Computed values

We ran PBE+D4 on a bismuth substitutional on tellurium (next to 1 Ag, 1 Al and 2 Cd) in AgCd₂AlTe₄ (Pmm2) (1-in-16 replacement) (remark: doubtful) and found that its density of states N(E) averaged over approximately EF ± 0.4 eV is 0.128 states/eV per atom.